According to r2SCAN ΔSCF on r2SCAN+rVV10 geometries, a C atom (in C2H8NSi; bonded to 3 H and N; one of 2 alike) of reacted SiH3(NMe2) (split into C2H8NSi (on Al and N) and H (on Al)) on clean (101̄0)-oriented AlN surface (surface coverage 1.08 nm⁻²) (remark: its lab check passed, but had no case like this; other products may be lower) has a BE(C 1s) relative to E_vac of the surface prior to adsorption (single-line experimental calibration) of 291.26 eV.
According to r2SCAN ΔSCF on r2SCAN+rVV10 geometries, a C atom (in C6H16NSi; bonded to 3 H and C; one of 4 alike) of reacted SiH3(NiPr2) (split into C6H16NSi (on Hf and O) and H (on Hf)) on clean monoclinic HfO₂(001) surface (surface coverage 0.95 nm⁻²) (remark: its lab check passed, but had no case like this; the surface is metastable, as it has a lower form; other products may be lower) has a BE(C 1s) relative to E_vac of the surface prior to adsorption (single-line experimental calibration) of 290.27 eV.
At the HSE06 ΔSCF on r2SCAN+rVV10 geometries level, a C atom (in C2H5; bonded to 2 H and C, and to Ge of the surface) of reacted ZnEt2 (split into C2H5ClZn (with Cl from the slab, on Cl) and C2H5 (on Ge)) on Si0.5Ge0.5(100)-(2×1), with one Cl on each dimer atom (coverage 0.82 per nm²) (remark: its lab check passed, but had no case like this; one random arrangement of the alloy; other products may be lower) shows a BE(C 1s) relative to E_vac of the surface prior to adsorption (single-line experimental calibration) of 289.54 eV.
At the PBEsol ΔSCF on r2SCAN+rVV10 geometries level, a C atom (in C2H6N; bonded to 3 H and N; one of 2 alike) of the adsorbed product of the step Ta(NMe2)5 → Ta(NMe2)4* + NMe2* on bare Ge(100) slab with p(2×2) dimer buckling (surface coverage 0.78 nm⁻²) (remark: its lab check passed, but had no case like this; the product may have lower forms) shows a BE(C 1s) relative to E_vac of the surface prior to adsorption (single-line experimental calibration) of 290.27 eV.
According to HSE06 ΔSCF on r2SCAN+rVV10 geometries, a C atom (bonded to H and 2 O) of intact adsorbed HCOOH on fluorinated wurtzite ZnO(10-10), with 11.9 F per nm² (coverage 0.75 per nm²) (remark: its lab check passed, but had no case like this; the surface is metastable, as it has a lower form; at best metastable, as a reacted form is lower; less sure, as electrons probably drifted into a level that the hole pulls down) has a BE(C 1s) relative to E_vac of the surface prior to adsorption (single-line experimental calibration) of 296.07 eV.
At the r2SCAN ΔSCF on r2SCAN+rVV10 geometries level, a C atom (in C2H5Zn; bonded to 2 H, C and Zn) of the adsorbed product of the step O-H* + ZnEt2 → O-ZnEt* + C2H6 on hydroxyl-terminated bixbyite Y₂O₃(111) with 3.1 bridging OH groups per square nanometer (surface coverage 0.52 nm⁻²) (remark: its lab check passed, but had no case like this; the product may have lower forms) shows a BE(C 1s) relative to E_vac of the surface prior to adsorption (single-line experimental calibration) of 288.04 eV.
At the RPBE ΔSCF on r2SCAN+rVV10 geometries level, a C atom (bonded to H and 2 C, and to Si of the surface; one of 2 alike) of intact adsorbed CoCp(CO)2 on clean (010)-oriented NiSi surface (Pnma convention, b shorter than a and c) (surface coverage 0.89 nm⁻²) (remark: its lab check passed, but had no case like this; the thin slab distorts; the surface is metastable, as it has a lower form; partly dissociated, with a bond stretched by over 18%) shows a BE(C 1s) relative to the Fermi edge with single-line experimental calibration of 283.87 eV.
At the HSE06 ΔSCF on r2SCAN+rVV10 geometries level, a C atom (in C6H18N3Ta; bonded to 3 H and N; one of 6 alike) of the adsorbed product of the step O-Ta(NMe2)4* + H → O-Ta(NMe2)3* + HNMe2 (earlier: Ta(NMe2)5 binds at O-H and loses NMe2 as HNMe2) on OH-terminated α-cristobalite SiO₂(101) bearing 4.9 single Si–OH groups per square nanometer (surface coverage 0.61 nm⁻²) (remark: its lab check passed, but had no case like this; the product may have lower forms) shows a BE(C 1s) relative to E_vac of the surface prior to adsorption (single-line experimental calibration) of 291.10 eV.
According to HSE06 ΔSCF on r2SCAN+rVV10 geometries, a C atom (in C5H5MgO3; bonded to H and 2 C; C-C 1.36 to 1.46 Å) of the adsorbed product of the step O-Mg(C5H5)* + O3 → O-Mg(C5H5O3)* (earlier: MgCp2 binds at O-H and loses Cp as CpH) on hydroxylated (111) surface of MgO with a bridging OH coverage of 13.1 nm⁻² (surface coverage 1.09 nm⁻²) (remark: its lab check passed, but had no case like this; the product may have lower forms) has a BE(C 1s) relative to E_vac of the surface prior to adsorption (single-line experimental calibration) of 287.92 eV.
According to HSE06 ΔSCF on r2SCAN+rVV10 geometries, a C atom (bonded to H and 2 C, and to Cu of the surface) of intact adsorbed hexafluoroacetylacetone (enol) on clean (111)-oriented Cu₂O surface (surface coverage 0.81 nm⁻²) (remark: its lab check passed, but had no case like this; another termination may be more stable; the surface is metastable, as it has a lower form; includes a rearrangement of the slab; at best metastable, as a reacted form is lower) has a BE(C 1s) relative to E_vac of the surface prior to adsorption (single-line experimental calibration) of 289.65 eV.
At the RPBE ΔSCF on r2SCAN+rVV10 geometries level, a C atom (bonded to 3 H and C; one of 4 alike) of intact adsorbed Hf(NEtMe)4 on bare Al(111) (coverage 0.69 per nm²) (remark: its lab check passed, but had no case like this; the hole is probably overscreened in this small cell; a charge-transfer final state, so the main line may lie higher) shows a BE(C 1s) relative to the Fermi edge with single-line experimental calibration of 285.59 eV.
At the HSE06 ΔSCF on r2SCAN+rVV10 geometries level, a C atom (in C2H6Ga; bonded to 3 H and Ga; one of 2 alike) of reacted GaMe3 (split into C2H6Ga (on C) and CH3 (on Si)) on bare 4H-SiC(11-20) (coverage 0.93 per nm²) (remark: its lab check passed, but had no case like this; other products may be lower) shows a BE(C 1s) relative to E_vac of the surface prior to adsorption (single-line experimental calibration) of 289.01 eV and an EB(C 1s) − EB(substrate C 1s) of 1.11 eV.
At the r2SCAN ΔSCF on r2SCAN+rVV10 geometries level, a C atom (bonded to 3 H and C; 4.3 Å above the adsorbate-free surface's top heavy atom; one of 2 alike) of intact adsorbed SiH3(NiPr2) on bare β-Si₃N₄ (0001) surface (surface coverage 0.67 nm⁻²) (remark: its lab check passed, but had no case like this; the surface is metastable, as it has a lower form; at best metastable, as a reacted form is lower) shows a BE(C 1s) relative to E_vac of the surface prior to adsorption (single-line experimental calibration) of 291.21 eV.
According to PBEsol ΔSCF on r2SCAN+rVV10 geometries, a C atom (bonded to H, O and 2 C) of intact adsorbed AlMe2(OiPr) on bare anatase-phase TiO₂ (101) substrate (surface coverage 0.86 nm⁻²) (remark: its lab check passed, but had no case like this) has a BE(C 1s) relative to E_vac of the surface prior to adsorption (single-line experimental calibration) of 291.55 eV.
According to PBEsol ΔSCF on r2SCAN+rVV10 geometries, a C atom (bonded to 2 H, and to O and Al of the surface) of intact adsorbed CH2 on bare α-Al2O3(0001) (coverage 0.73 per nm²) has a BE(C 1s) relative to E_vac of the surface prior to adsorption (single-line experimental calibration) of 289.81 eV.
According to PBEsol ΔSCF on r2SCAN+rVV10 geometries, a C atom (in C2H5O; bonded to 2 H, O and C) of the adsorbed product of the step OH* + EtOH → OEt* + H2O on hydroxylated bixbyite In2O3(111), with 3.4 bridging OH per nm² (coverage 0.56 per nm²) (remark: the product may have lower forms) has a BE(C 1s) relative to E_vac of the surface prior to adsorption (single-line experimental calibration) of 290.45 eV.
At the PBEsol ΔSCF on r2SCAN+rVV10 geometries level, a C atom (bonded to O and S, and to 2 Mo of the surface) of intact adsorbed COS on clean Mo(110) (surface coverage 0.89 nm⁻²) (remark: its lab check passed, but had no case like this; partly dissociated, with a bond stretched by over 18%; at best metastable, as a reacted form is lower) shows a BE(C 1s) relative to the Fermi edge with single-line experimental calibration of 285.05 eV.
According to PBEsol ΔSCF on r2SCAN+rVV10 geometries, a C atom (bonded to 3 H and N; C-N 1.46 Å) of intact adsorbed Zr(NMe2)4 on clean monoclinic ZrO₂(1̄11) surface (surface coverage 0.75 nm⁻²) (remark: its lab check passed, but had no case like this; at best metastable, as a reacted form is lower) has a BE(C 1s) relative to E_vac of the surface prior to adsorption (single-line experimental calibration) of 290.62 eV.
At the RPBE ΔSCF on r2SCAN+rVV10 geometries level, a C atom (in CH3; bonded to 3 H, and to 3 W of the surface) of the adsorbed product of the step InMe3 → InMe2* + Me* on 0.5 ML O(3-fold hollow)/W(110)-(2×1) (surface coverage 0.88 nm⁻²) (remark: its lab check passed, but had no case like this; the product may have lower forms) shows a BE(C 1s) relative to the Fermi edge with single-line experimental calibration of 284.02 eV.
According to RPBE ΔSCF on r2SCAN+rVV10 geometries, a C atom (in C5H5Ru; bonded to H, 2 C and Ru; one of 5 alike) of the adsorbed product of the step RuCp2 → Ru(C5H5)* + C5H5* on (2×2)-O_fcc/Pt(111) at θ_O = 0.25 (surface coverage 0.94 nm⁻²) (remark: its lab check passed, but had no case like this; the program warned about the relaxation's electronic state; the product may have lower forms) has a BE(C 1s) relative to the Fermi edge with single-line experimental calibration of 284.56 eV.
According to PBEsol ΔSCF on r2SCAN+rVV10 geometries, a C atom (bonded to H and 2 C, and to Ir of the surface; C-C 1.48 to 1.51 Å, C-surface Ir 2.10 Å; one of 3 alike) of intact adsorbed RuCp2 on clean Ir(111) (surface coverage 0.98 nm⁻²) (remark: its lab check passed, but had no case like this; partly dissociated, with a bond stretched by over 18%; at best metastable, as a reacted form is lower) has a BE(C 1s) relative to the Fermi edge with single-line experimental calibration of 283.82 eV.
According to RPBE ΔSCF on r2SCAN+rVV10 geometries, a C atom (bonded to 3 H and C; one of 2 alike) of intact adsorbed acetylacetone (enol) on clean Pd(111) (surface coverage 0.95 nm⁻²) (remark: its lab check passed, but had no case like this) has a BE(C 1s) relative to the Fermi edge with single-line experimental calibration of 284.31 eV.
According to RPBE ΔSCF on r2SCAN+rVV10 geometries, a C atom (bonded to 3 H and Si; one of 3 alike) of intact adsorbed SiMe3(OH) on Ru(0001)-p(2×2)-O (θ = 1/4, hcp sites) (surface coverage 0.99 nm⁻²) (remark: its lab check passed, but had no case like this; the hole is probably overscreened in this small cell) has a BE(C 1s) relative to the Fermi edge with single-line experimental calibration of 284.13 eV.
According to HSE06 ΔSCF on r2SCAN+rVV10 geometries, a C atom (in C2H7O3Sn; bonded to 3 H and O; one of 2 alike) of the adsorbed product of the step O-Sn(OMe)3* + H2O → O-Sn(OH)(OMe)2* + MeOH (earlier: Sn(OMe)4 monomer binds at O-H and loses OMe as MeOH) on amorphous InGaZnO₄ bearing 6.9 OH groups per square nanometer (surface coverage 0.86 nm⁻²) (remark: its lab check passed, but had no case like this; one small patch, and a learned potential made the glass; the surface is metastable, as it has a lower form; the product may have lower forms) has a BE(C 1s) relative to E_vac of the surface prior to adsorption (single-line experimental calibration) of 291.05 eV.
According to PBEsol ΔSCF on r2SCAN+rVV10 geometries, a C atom (in CO; bonded to O, and to 4 Cu of the surface) of reacted W(CO)6 (split into C5O5W (on Cu) and CO (on Cu)) on bare Cu(100) (coverage 0.99 per nm²) (remark: its lab check passed, but had no case like this; other products may be lower) has a BE(C 1s) relative to the Fermi edge with single-line experimental calibration of 285.58 eV.
According to PBEsol ΔSCF on r2SCAN+rVV10 geometries, a C atom (in a molecule with no bond to the surface; bonded to 2 H and 2 C; one of 4 alike) of intact adsorbed HexSH on OH/H-terminated Si(100)-(2×1) (one of each per dimer, all OH on the same side of the dimer row) (surface coverage 0.85 nm⁻²) (remark: its lab check passed, but had no case like this; the surface is metastable, as it has a lower form) has a BE(C 1s) relative to E_vac of the surface prior to adsorption (single-line experimental calibration) of 289.20 eV.
According to PBEsol ΔSCF on r2SCAN+rVV10 geometries, a C atom (in CH3; bonded to 3 H, and to Ag of the surface) of the adsorbed product of the step AlMe3 → AlMe2* + Me* on clean Ag(111) (surface coverage 0.87 nm⁻²) (remark: its lab check passed, but had no case like this; the product may have lower forms) has a BE(C 1s) relative to the Fermi edge with single-line experimental calibration of 282.70 eV.